Calculated properties

Pnma YCuS2(101) on P4/nmm SnO(001) by r2SCAN+rVV10 with HSE06 band edges => VBO (film relative to the substrate) -1.26 eV, CBO (film relative to the substrate) 1.14 eV
SrO(100) deposited on AlN(11-20) by r2SCAN+rVV10 => closest atomic contact across the interface 1.95 angstrom
Li(100) deposited on MgV2O6(10-1) by r2SCAN+rVV10 => closest atomic contact across the interface 1.74 angstrom, interface dipole (ID) -2.07 eV
monolayer YOBr stacked on monolayer PtTe2 by r2SCAN+rVV10 with HSE06 band edges => CBO (top layer relative to the bottom layer) 1.73 eV
tetragonal CaSnF4 in #123 by r²SCAN => mass per unit volume 4.36 g/cm3, formation energy ΔEcp relative to the most competing phases 88 meV atom⁻¹, E_coh 4.72 eV/atom
ZnSe(100) deposited on MgS(100) by r2SCAN+rVV10 => W_sep 0.425 J/m², closest atomic contact across the interface 2.44 angstrom, interface dipole (ID) 0.874 eV
FePd(001) deposited on orthorhombic CaSnO3(100) by r2SCAN+rVV10 => closest atomic contact across the interface 1.92 angstrom, interface dipole (ID) 0.380 eV
Y/AlP(001) by r²SCAN => energy per unit interface area -2.26 J/m²
Al0.125In0.875As/GaSb on a (110) GaSb substrate by HSE06 with spin–orbit coupling => CBO (second layer relative to the first layer) 0.825 eV, VBO (first layer relative to the second layer) -0.636 eV, computed band gap of the first layer 0.404 eV, computed band gap of the second layer 0.593 eV
P21/m HfS3(001) on F-43m GaAs(110) by r2SCAN+rVV10 with HSE06 band edges => VBO (film relative to the substrate) -1.24 eV, CBO (film relative to the substrate) -0.611 eV
orthorhombic TaMo in #65 by r2SCAN+rVV10 => adhesion energy per unit area on MgO(001) at the r²SCAN+rVV10 level 1.71 J/m²
ZrS(001) deposited on TaN(10-10) [P-62m] by r2SCAN+rVV10 => W_sep 2.26 J/m², closest atomic contact across the interface 2.05 angstrom, contact potential difference Φ(film) − Φ(substrate) -1.34 eV
Cu3Au(100) deposited on TiC(100) by r2SCAN+rVV10 => W_sep 2.85 J/m², closest atomic contact across the interface 1.94 angstrom, contact potential difference Φ(film) − Φ(substrate) -0.167 eV
hexagonal NbN(10-10) deposited on Er(0001), lattice match 3 by r2SCAN+rVV10 => W_sep 3.92 J/m², closest atomic contact across the interface 2.17 angstrom, contact potential difference Φ(film) − Φ(substrate) 2.03 eV
AlInN2(110) [wurtzite (10-10)] on top of CaCl2(100) by r2SCAN+rVV10 with HSE06 band edges => VBO (film relative to the substrate) 1.86 eV, CBO (film relative to the substrate) -2.67 eV
BeSe(110) on top of Sb2Te3(0001) by r2SCAN+rVV10 with HSE06 band edges => VBO (film relative to the substrate) -1.66 eV, CBO (film relative to the substrate) 1.46 eV